According to r2SCAN, the (100) surface of Hf2TiCrN4 (I-4m2, No. 119) (6.6 Å film) has a net spin moment of 0.46 μB/atom. At the optB88-vdW level, Fe2Ni7 (P-31m) shows a net spin moment of 1.07 μB/atom. According to PBEsol, a (10-11) film of Mn3Sn2 (about 9 Å thick, with Si for the outermost Sn) (remark: doubtful) has a net spin moment of 0.17 μB/atom. At the HSE06 level, the (10-10) surface of Ba3MnSb2O6 (P-3m1, No. 164) (5.0 Å film) shows a net spin moment of 0.25 μB/atom.